DFT results

## hydroxylated α-cristobalite SiO2(101) (single silanols, 4.9 OH/nm²), band of the O-H stretch of OH bonded to Hf (the highest in wavenumber of 3 such; one mode per cell) at the reacting site before the step Hf-O-H* + GaMe3 → Hf-O-GaMe2* + CH4 (earlier: HfCl4 binds at O-H and loses Cl as HCl, then H2O replaces the grafted group's Cl with OH, releasing HCl (three times)), 1.6 nm² supercell
PBEsol results
remark: not checked against measurements
absolute IR intensity A per cell (E-field perpendicular to the surface): 110 km/mol